Calculated properties

- Ge4I3Br5 (Cm): LDA theoretical energy gap 1.80 eV
- hexagonal LiSnN (P6₃mc, no. 186): r²SCAN volume 15.1 Å³ per atom